Simulation summary

We ran rev-vdW-DF2 on Ag substituting for one Si atom in the outermost atomic layer of Si-terminated NbSi2(10-12) and found that its vertical position of Ag above the clean surface's outermost atoms is 0.62 angstrom, its Ag offset from the lattice site is 0.65 angstrom, its nearest-neighbor Ag–Nb distance is 2.84 angstrom, its nearest-neighbor Ag–Si distance is 3.01 angstrom, its Bader net atomic charge Q(Ag) is -0.31 e and its maximum displacement of the host atoms is 0.08 angstrom.